Simulation summary

r²SCAN molecular dynamics run on amorphous SiO2 slab bearing 1.4 free OH groups per square nanometer, one impact of a neutral 35 eV Ar atom, incident along the normal, aimed at a point 0.1 Å from the highest Si atom, on a line that passes 1.28 Å from O at the top and 1.96 Å from H 0.1 Å above the top, slab at 0 K, depths below the host's highest atom, negative above it (remark: one trajectory, not a mean; a learned potential made the glass) finished: gain in potential energy (at 1 fs) = -0.02 eV, gain in potential energy (at 6 fs) = 0.13 eV, gain in potential energy (at 11 fs) = 1.40 eV, gain in potential energy (at 16.3 fs) = 6.27 eV, gain in potential energy (at 22.5 fs) = 14.26 eV, gain in potential energy (at 24 fs) = 16.41 eV